First-principles data

hybrid DFT (HSE06) run on LiTlSe (space group P4/nmm, tetragonal) finished: calculated least direct gap = 1.30 eV